At the vdW-DF2 level, the (100) surface of CdZn4S3Se2 (I-4m2) (7.8 Å film) (remark: doubtful: it includes the strain energy of another functional's geometry) shows a surface energy of 0.39 J/m2.
At the SevenNet-l3i5 (machine-learned potential) level, the (101̄0) surface of Pd₂AuAgSn₄ intermetallic (P3̄m1, No. 164) (film 10.8 angstroms in thickness) shows a surface energy of 0.52 J/m2.
At the r2SCAN meta-GGA level, the (110) surface of Hf2NbGa (P4/mmm) (12.1 Å film) shows a surface energy of 1.92 J/m2.
According to vdW-DF-cx, the (001) surface of Ag₂Cu₃ intermetallic (I4/mmm, No. 139) (film 8.7 angstroms in thickness) (remark: doubtful: it includes the strain energy of another functional's geometry) has a surface energy of 1.33 J/m2.